DFT results

Q: What does r2SCAN+U give for the Ba2NiTeO6(1 1 1) surface in Fm-3m?
A: The ionization potential (IP) is 4.8 eV.

Task: estimate the r2SCAN+rVV10 result for the HgCdTe2(1 1 0) surface in Cmmm.
Answer: ionization potential (IP) 5.5 eV

Q: What does r2SCAN give for the (010) surface of BaSrPbSi3O9 in P-1?
A: The ionization potential (IP) is 6.2 eV.

Q: What does r2SCAN give for the (100) surface of Ag2SiO3 in Cmc21?
A: The ionization potential (IP) is 5.9 eV.

Q: What does r2SCAN+rVV10 give for the (101) surface of HgGeS in P21/m?
A: The ionization potential (IP) is 5.0 eV.

Task: estimate the r2SCAN+rVV10 result for the Sn5Te4Se(0 0 1) surface in I4/m.
Answer: ionization potential (IP) 4.4 eV

Task: estimate the r2SCAN+rVV10 result for the BaIn2Te2(01-15) surface in R-3m.
Answer: ionization potential (IP) 3.5 eV

Task: estimate the r2SCAN result for the Ge2Se(2 0 1) surface in Cmmm.
Answer: ionization potential (IP) 4.9 eV

Task: estimate the r2SCAN result for the (001) surface of SrO2 in I4/mmm.
Answer: ionization potential (IP) 5.1 eV

Task: estimate the r2SCAN result for the InZrF5(1 0 0) surface in Cmce.
Answer: ionization potential (IP) 5.9 eV

Q: What does r2SCAN give for the AlTi2AsO8(1 0 1) surface in C222?
A: The ionization potential (IP) is 7.4 eV.

Task: estimate the r2SCAN+rVV10 result for the RbPrZnS3(0 0 1) surface in Pnma (remark: 4f levels left out).
Answer: ionization potential (IP) 3.9 eV